DFT results

Formula	Symmetry	Method	Minimum direct energy gap less the fundamental gap with the dielectric-dependent hybrid DD-r²SCANH [eV]
Ti3SnO8	Cmmm	DD-r2SCANH with spin-orbit coupling	0.00
RbBiSiS4	P2_1/c	DD-r2SCANH with spin-orbit coupling	0.15
RuSi2	Cmce	DD-r2SCANH with spin-orbit coupling	0.00
KBePO4	Pna21	DD-r2SCANH	0.00
NaInS2	I-42d	DD-r2SCANH with spin-orbit coupling	0.00
Ga2AlN3	Imm2	DD-r2SCANH with spin-orbit coupling	0.00
thortveitite-type Mg2As2O7	C2/m	DD-r2SCANH with spin-orbit coupling	0.00
HfTi2O6	C2/m	DD-r2SCANH with spin-orbit coupling	0.19
MgZn2S3	Cmc21	DD-r2SCANH with spin-orbit coupling	0.00
chalcopyrite magnesium germanium diarsenide	-	DD-r2SCANH with spin-orbit coupling	0.00
CdZn3Se4	I-42m	DD-r2SCANH with spin-orbit coupling	0.00
Ag2GeSe2S	Cmc2_1	DD-r2SCANH with spin-orbit coupling	0.26
GeC6P2H18Cl4	P2_1/c	DD-r2SCANH with spin-orbit coupling	0.01
Sr6CaHf(BO3)6	R-3	DD-r2SCANH with spin-orbit coupling	0.04
BeGa2S4	I-42m	DD-r2SCANH with spin-orbit coupling	0.00
cassiterite (stannic oxide)	-	DD-r2SCANH with spin-orbit coupling	0.00
La2ZnO4	Cmce	DD-r2SCANH with spin-orbit coupling	0.00
BaLa2ZnO5	I4/mcm	DD-r2SCANH with spin-orbit coupling	0.34
Ge3As2P	C2/m	DD-r2SCANH with spin-orbit coupling	0.10
sodium triniobate (NaNb3O8)	Ibam	DD-r2SCANH with spin-orbit coupling	0.06
thallous oxide (Tl2O)	R-3m	DD-r2SCANH with spin-orbit coupling	0.10
Hg3Al2Se6	C2	DD-r2SCANH with spin-orbit coupling	0.00
HgCd2S3	Cc	DD-r2SCANH with spin-orbit coupling	0.00
Ba2S3	I4_1md	DD-r2SCANH with spin-orbit coupling	0.00
Ga2GeI8	C2/m	DD-r2SCANH with spin-orbit coupling	0.21
Y6UO12	R-3	DD-r2SCANH with spin-orbit coupling	0.03
hexagonal lithium iodide	-	DD-r2SCANH with spin-orbit coupling	0.00
AgIrS2	R-3m	DD-r2SCANH with spin-orbit coupling	0.26
AlSiCN	Pmn21	DD-r2SCANH	0.78
SrAlSiN3	P2_1	DD-r2SCANH with spin-orbit coupling	0.12
Ga10Ge2O19	Pm	DD-r2SCANH with spin-orbit coupling	0.00
lanthanum(III) formate (La(HCO2)3)	R3m	DD-r2SCANH with spin-orbit coupling	0.09